DFT results

Q: What does PBEsol on HSE06 geometries give for a Ge-site vacancy in zinc-blende GeSi (space group F-43m, No. 216) (an ordered alloy, charge -1, spin 1/2, about Cs symmetry, nucleus: Ge with 4 Si at 2.40 to 2.46 Å, 2.46 Å from the atom with the most spin) (remark: a lower, rearranged state exists; the state is in doubt; the ground state is unsure; the isotropic part lacks core polarization)?
A: The isotropic ⁷³Ge hyperfine coupling a is -15.8 MHz and the axial ⁷³Ge hyperfine coupling b (A∥ = a + 2b) is -2.32 MHz.

Q: What does r²SCAN on HSE06 geometries give for the vacancy-F pair (V<sub>Ge</sub>–F<sub>i</sub>) in diamond-cubic germanium (at the measured lattice, charge -2, spin 1/2, about C1 symmetry, nucleus: Ge with 4 Ge at 2.46 to 2.52 Å, 2.52 Å from the atom with the most spin) (remark: probably depends on the cell's size; sensitive to the k-mesh; rough, as it's sensitive to the k-mesh; the isotropic part lacks core polarization)?
A: The isotropic ⁷³Ge hyperfine coupling a is -22.7 MHz and the axial ⁷³Ge hyperfine coupling b (A∥ = a + 2b) is -2.68 MHz.